When an interstitial O₂ molecule in a-InGaZnO of composition In:Ga:Zn = 4:1:1 (at the edge of a void, where it stays an S = 1 O₂ molecule at net charge 0, one O with no metal neighbor and the other attached to In at 2.59 Å) is calculated with r2SCAN (remark: a learned potential made the glass; not checked against measurements, and a related check on crystals missed; one site in one model), the (0/2-) CTL below the CBM is 0.26 eV, the (0/-) CTL below the CBM is 0.49 eV and the (-/2-) CTL below the CBM is 0.02 eV.
We ran HSE06 on Au3 Zr1 (space group Pmmn, No. 59) (r2SCAN-optimized geometry with lattice parameters a < c < b) and found that its ρ₀λ product along a (constant mean free path approximation) is 17.8 ×10⁻¹⁶ Ω m², its resistivity–mean free path product for transport along b, constant-λ approximation is 9.52 ×10⁻¹⁶ Ω m², its ρλ along the c axis at constant λ is 20.6 ×10⁻¹⁶ Ω m² and its ratio λ/⟨σ⟩ of mean free path to direction-averaged conductivity (constant λ) is 14.3 ×10⁻¹⁶ Ω m².
When the gas-phase reaction e + CF₃CH₂ → CF₃CH⁺ + H + 2e with rearrangement of the fragment ion (parent molecule: 2,2,2-trifluoroethyl radical) is calculated with CCSD(T)//ωB97X-D3(BJ) (remark: not checked against measurements), the thermochemical threshold at 0 K is 12.58 eV.
We ran ωB97M-V/SMD//B3LYP-D4 with 12 explicit outer waters on [In(NH₃)(H₂O)₅]3+ = [In(NH₃)(OH)(H₂O)₄]2+ + H+ (aqueous) (remark: this method missed its lab check; the method's mean absolute error on like measurements is 1.6 log units) and found that its −log₁₀ Ka (T = 25 °C) is 3.2 and its ΔrG° at 25 °C is 18.5 kJ/mol.
When interstitial sodium at the basal 90° Shockley partial with an silicon core in C1 Si1 (space group P6₃mc, No. 186) (4H polytype, Burgers vector 1/3⟨1-100⟩, line along ⟨11-20⟩, glide plane (0001), core structure: glide set, with the double-period reconstruction, one defect per 12.3 Å of line) is calculated with r2SCAN, the distance between sodium and its closest atom in the bulk, charge +1 is 2.09 angstrom and the net charge on the sodium atom from Löwdin population analysis, for the bulk defect with total charge +1 is 0.82 e.
When the reaction Ru(chd)(CO)3 → C9H7O3Ru* + H* (by C-H scission; Ru(chd)(CO)3 = tricarbonyl(1,3-cyclohexadiene)ruthenium) at a full inhibitor layer of acetylacetone (enol) (bound by Hacac → C5H7O2* + ½ H2; 2.5 per nm²), less one molecule per cell, on clean Ru(0001) surface (1.57 nm² surface unit cell, gas-phase pressure of 10 Pa) is calculated with transition-state theory on optB88-vdW//r²SCAN+rVV10 (remark: not checked against measurements; assumes that the H is carried off; with estimated vibrations), the log10 of the net turnover frequency in s⁻¹ at 150 °C, neglecting competing reactions is -0.4, the log10 of the net turnover frequency in s⁻¹ at 250 °C, neglecting competing reactions is 2.2 and the log10 of the net turnover frequency in s⁻¹ at 350 °C, neglecting competing reactions is 3.7.
We ran DD-PBE0 on r²SCAN geometries on amorphous AlN with one added Ru atom (+1 charge state, average over supercells) (remark: not checked against measurements; a learned potential made the glass) and found that its barrier for 10 Å migration out of its deepest site is 3.15 eV.
When a freestanding [10-10]-oriented nanowire, 1.16 nm in diameter, of Os (space group P6₃/mmc, No. 194) (36-atom repeat unit, axial transport at 300 K) is calculated with PBEsol on rescaled r²SCAN geometries (remark: not checked against measurements; functionals differ widely on its moments), the ballistic conductance for a Fermi level shift of -0.2 eV is 6.99 G₀, the ballistic conductance for a Fermi level shift of -0.1 eV is 7.73 G₀, the ballistic conductance for a Fermi level shift of +0.1 eV is 10.1 G₀ and the ballistic conductance for a Fermi level shift of +0.2 eV is 8.73 G₀.
When an O-site vacancy adjacent to an As substitutional on Si in α-quartz SiO₂ (net magnetization 1 μB (q = +2), 0 μB (q = +1), metastable geometry for q = +2) is calculated with r2SCAN (remark: one charge would lose its carrier to a band), the mass-weighted structural difference ΔQ = (Σ mi ΔR_i²)^½ between charge states +2 and +1 is 2.97 amu^½ Å and the largest single-atom relaxation between charge states +2 and +1 is 0.29 angstrom.
We ran ωB97M-V/C-PCM//B3LYP-D4 with no outer waters on the complexation reaction [CrOF₄(H₂O)] + HF ⇌ [CrF₅(OH)] + H₂O in aqueous medium (remark: not checked against measurements, and ωB97M-V/SMD's mean absolute error on binding constants is 8.1 log units) and found that its decimal logarithm of the equilibrium constant K at 25 °C is -41.0.
We ran HSE06 on interstitial Ru in α-Al2O3 (space group R-3c) (net spin 1 μB at charge -1 and 0 μB at charge -2) (remark: one charge is never the lowest (negative U)) and found that its mass-weighted structural difference ΔQ = (Σ mi ΔR_i²)^½ between charge states -1 and -2 is 3.87 amu^½ Å and its largest single-atom relaxation between charge states -1 and -2 is 0.33 angstrom.
We ran HSE06 + transition-state theory with a kT/h prefactor on a Ge dangling bond (backed by three Ge) near the interface of GeO2 on Ge(001) (model 2) (0.2 Å into the Ge from interface 2, total charge 0, reaction: Ge• + H2 → Ge-H + H) (remark: one path at one site in one model; the released atom ends up bonded, not free; not checked against measurements) and found that its decadic logarithm of the forward rate constant in 1/s, corrected for zero-point energy, at 125 °C is -3.3, its decadic logarithm of the forward rate constant in 1/s, corrected for zero-point energy, at 400 °C is 3.6, its log10 of the ZPE-corrected reverse rate constant in s⁻¹ at 125 °C is -1.3 and its log10 of the ZPE-corrected reverse rate constant in s⁻¹ at 400 °C is 4.8.
We ran r²SCAN+rVV10 on polar orthorhombic (Pca21) Hf₀.₅Zr₀.₅O₂ with La on 6.25% of the cation sites and compensating vacancies on 1.56% of the O sites (epitaxially strained to the (111) plane of the polar phase at -2% biaxial strain, in its own lowest-energy orientation, single Hf₁₅Zr₁₅La₂O₆₃ SQS) (remark: not checked against measurements) and found that its smallest of the three pseudocubic lattice parameters is 5.035 angstrom, its bpc (apc ≤ bpc ≤ cpc) is 5.090 angstrom and its longest edge of the pseudocubic cell is 5.233 angstrom.
We ran r²SCAN + spin-orbit coupling + Boltzmann transport with a constant mean free path on B2 La3 N4 (space group Immm, No. 71) (structure optimized with r2SCAN, axes chosen so that c > b > a) (remark: the same calculation in r2SCAN missed its lab check; so anisotropic that a polycrystal's value can lie far from the mean) and found that its 295 K Hall concentration (unsigned, from the mean Hall coefficient) is 1.74 ×10²² cm⁻³ and its Hall-effect mobility at 295 K per nm of carrier mean free path is 0.803 cm²/Vs.
When Fe on Al's site in MgAl2O4 spinel (space group Fd-3m) (in the growth that favours it most, with chemical potentials relative to the elements of -0.04 eV for Fe and -4.13 eV for Al) is calculated with r²SCAN with HSE06 band edges (remark: not checked against measurements), the E_f(q = +2, EF = E_VBM) is -2.73 eV, the E_f(q = +1, EF = E_VBM) is -1.74 eV, the E_f(q = 0, EF = E_VBM) is 0.43 eV, the E_f(q = -1, EF = E_VBM) is 5.05 eV, the E_f(q = -2, EF = E_VBM) is 12.32 eV and the energy of defect formation with the Fermi level at the gap centre is 0.43 eV.
When the reaction Si-O + H2O → Si-OH + H-O of one molecule with one Si-O bond in Si₄₄O₆₆ model of amorphous SiOₓ with x = 1.5 (one representative site, d(Si–O) = 1.6 Å, ∠Si–O–Si = 156°, attacked Si bound to 4 O, leaving O to 2 Si) is calculated with r²SCAN+rVV10 (remark: this method missed its lab check on reaction energies; the glass is a bond-switching model; the attacked bond doesn't fully break), the G(products) − G(reactants) at 25 °C with each gas at 1 bar is 0.93 eV, the G(products) − G(reactants) at 400 °C with each gas at 1 bar is 1.57 eV and the G(products) − G(reactants) at 900 °C with each gas at 1 bar is 2.37 eV.